formula; space group; system; functional; remark; common logarithm of the equilibrium H-to-host atom ratio in solid solution at 100 °C; common logarithm of the equilibrium H-to-host atom ratio in solid solution at 400 °C; common logarithm of the equilibrium H-to-host atom ratio in solid solution at 800 °C
RuO2; P42/mnm; hydrogen at an interstitial site, H2 partial pressure of 1 bar, provided no compound precipitates; RPBE on rescaled r2SCAN geometries; "not checked against measurements; run without spin, though r2SCAN would give the crystal moments"; -4.6; -4.1; -3.9
RuTi; Pm-3m; interstitial H, under 1 bar of H2, if no compound forms; PBEsol on rescaled r2SCAN geometries; not checked against measurements; -8.5; -5.9; -4.7